rhombohedral MoSeTe (R3m, no. 160) was studied in HSE12, where its calculated minimum direct band gap equals 1.880 eV.